| compound | symmetry | method | bulk modulus B<sub>0</sub> [GPa] |
|---|---|---|---|
| trigonal TlNaAg<sub>2</sub>Se<sub>2</sub> | P-3m1, #164 | PET-MAD-S 1.6 (machine-learned potential) | 35 |
| monoclinic B<sub>2</sub>Al<sub>2</sub>NAs<sub>3</sub> | C2, #5 | PBEsol | 123 |